First-principles data

Calculations on the reaction Y* + 3 F* + Al(CH3)3(g) → YF2(CH3)(g) + AlF(CH3)2(g) at the added Y atom (originally bonded to 6 F) on YF3(010) with one added YF3 unit (1.66 nm² cell) with RPBE//r2SCAN+rVV10 (remark: r2SCAN+rVV10 missed its lab check on which materials etch) yield an overall reaction energy per atom removed of 2.50 eV.
With HSE06-D3(BJ)//r2SCAN+rVV10, we obtain for the etch reaction GaF3(s) + 3 iPrOH(g) → Ga(OiPr)3(g) + 3 HF(g) of bulk GaF3 in R-3c (remark: only r2SCAN+rVV10 has a lab check's verdict) an overall reaction energy per atom removed of 3.17 eV.
Calculations on the reaction Hf* + 4 F* + 4 SiCl4(g) → Hf vacancy + HfCl4(g) + 4 SiFCl3(g) at a top Hf atom (originally bonded to 6 F) on (-111)-oriented HfF4 surface (in-plane supercell area: 1.78 nm2) with rev-vdW-DF2//r2SCAN+rVV10 (remark: r2SCAN+rVV10 missed its lab check on which materials etch) yield an overall reaction energy per atom removed of 1.27 eV.
With rev-vdW-DF2//r2SCAN+rVV10, we obtain for the reaction Hf* + 4 F* + 2 THF(g) → Hf vacancy + HfF4(THF)2(g) at a top Hf atom (originally bonded to 6 F; already out on the surface, 6.3 Å from its lattice site) on fluorinated (-111)-oriented slab of monoclinic HfO2 with 18.3 × 10¹⁴ fluorine atoms per cm² (rebuilt surface, 1.31 nm² simulation cell) (remark: not checked against measurements; the surface has many rebuilt forms, and lower ones may exist; the surface is metastable, as it has a lower form) an overall reaction energy per atom removed of 0.29 eV.
With rev-vdW-DF2//r2SCAN+rVV10, we obtain for the reaction Sn* + 4 F* + 2 Hacnac(g) → Sn vacancy + SnF2(acnac)2(g) + 2 HF(g) (acnac = 4-iminopent-2-en-2-olate) at a top Sn atom (originally bonded to 5 O and 1 F) on fluorinated rutile SnO2(110) (9.3 F/nm²) (in-plane supercell area: 1.29 nm2) (remark: r2SCAN+rVV10 missed its lab check on which materials etch; sensitive to the slab's thickness) an overall reaction energy per atom removed of 3.84 eV.
With RPBE//r2SCAN+rVV10, we obtain for the reaction Fe* + 3 F* + 3 Sn(acac)2(g) → Fe vacancy + Fe(acac)3(g) + 3 SnF(acac)(g) at a top Fe atom (originally bonded to 5 F) on 5-coordinated surface site of FeF3 (01-12) (in-plane supercell area: 1.33 nm2) (remark: r2SCAN+rVV10 missed its lab check on which materials etch; another spin state is close in energy) an overall reaction energy per atom removed of 0.68 eV.
Calculations on the etch reaction MgF2(s) + 2 CH3COOH(g) → Mg(CH3COO)2(g) + 2 HF(g) of MgF2(s) in P42/mnm with rev-vdW-DF2//r2SCAN+rVV10 (remark: only r2SCAN+rVV10 has a lab check's verdict) yield an overall reaction energy per atom removed of 3.05 eV.
With r2SCAN+rVV10, we obtain for the etch reaction PbF2(s) + 2 Hacac(g) → Pb(acac)2(g) + 2 HF(g) of PbF2(s) in Fm-3m an overall reaction energy per atom removed of 2.23 eV.
With r2SCAN+rVV10, we obtain for the reaction Al* + 3 F* + H2(g) → Al vacancy + AlHF2(g) + HF(g) at a top Al atom (originally bonded to 6 F) on α-AlF3(01-12) at its sixfold-coordinated site (in-plane supercell area: 1.92 nm2) (remark: this method missed its lab check on which materials etch) an overall reaction energy per atom removed of 7.38 eV.
With ωB97M-V//r2SCAN+rVV10, we obtain for the etch reaction SrF2(s) + 2 CO(g) → SrF2(CO)2(g) of bulk SrF2 in Fm-3m (remark: only r2SCAN+rVV10 has a lab check's verdict) an overall reaction energy per atom removed of 4.09 eV.
Calculations on the reaction Cr* + 3 F* + H(Me2amd)(g) → Cr vacancy + CrF2(Me2amd)(g) + HF(g) (Me2amd = N,N'-dimethylacetamidinate) at a top Cr atom (originally bonded to 5 F) on 5-coordinated surface site of CrF3 (01-12) (in-plane supercell area: 1.27 nm2) with rev-vdW-DF2//r2SCAN+rVV10 (remark: r2SCAN+rVV10 missed its lab check on which materials etch; includes a rearrangement of the surface; its electronic state is in doubt) yield an overall reaction energy per atom removed of 4.61 eV.
Calculations on the reaction Hf* + 4 F* + 4 Zn(C2H5)2(g) → Hf vacancy + Hf(C2H5)4(g) + 4 ZnF(C2H5)(g) at a top Hf atom (originally bonded to 6 F) on amorphous HfOF2 (1.39 nm² cell) with rev-vdW-DF2//r2SCAN+rVV10 (remark: r2SCAN+rVV10 missed its lab check on which materials etch; one site of one small amorphous model) yield an overall reaction energy per atom removed of 7.08 eV.